LDA+U gives orthorhombic MgNiO₂ [Pmmm] an electron effective mass of 1.19 m_e.

GGA-PBEsol predicts that RbAuF6 [R-3m] (remark: doubtful) has an electron effective mass of 3.09 m_e.

HISS predicts that orthorhombic CSe₂ [Cmce] (under 4 GPa) has an electron effective mass of 0.59 m_e.

r²SCAN predicts that CdTiO3 [Pnma] (+0.8% uniaxial strain along [001]) has an electron effective mass of 0.88 m_e.

rev-vdW-DF2 gives t-Se (+1.5% uniaxial strain parallel to [112̄0]) an electron effective mass of 0.11 m_e.

r²SCAN predicts that monoclinic Ga₂Se₃ has an electron effective mass of 0.18 m_e.

optB88-vdW gives rhombohedral LuInO₃ [R3c] an electron effective mass of 0.32 m_e.

SG4 predicts that tetragonal Li₁₀Zn₄O₉ [P4₂/nmc] (+0.5% isotropic strain within the (001) plane) has an electron effective mass of 0.49 m_e.

r²SCAN+D3(BJ) gives triclinic C₁₈H₁₂Br₄ [P1̄] (-1.2% isotropic strain within the (001) plane) (remark: doubtful) an electron effective mass of 0.58 m_e.

AK13 gives rhombohedral ZrSn₅N₈ [R3̄m] an electron effective mass of 0.16 m_e.

HSEsol+SOC gives CaSF [C2/m] an electron effective mass of 0.78 m_e.

r²SCAN predicts that monoclinic Cu₂CdSiSe₂Te₂ [C2] (-3% uniaxial strain parallel to [001]) has an electron effective mass of 0.10 m_e.

r²SCAN+D3(BJ) predicts that trigonal Mg₂Al₂Se₃Te₂ [P3̄m1] has an electron effective mass of 0.32 m_e.

mBJ predicts that monoclinic SnGe₄SiN₈ [Pm] ([100], [010] shear strain component = +5.4%) has an electron effective mass of 0.31 m_e.

GGA-PBEsol gives CaAl2S4 [I422] (+0.8% uniaxial strain along [100]) an electron effective mass of 0.48 m_e.

LDA predicts that triclinic C₁₄H₁₆Cl₂N₂O₆ [P1̄] (under 8 GPa) has an electron effective mass of 3.67 m_e.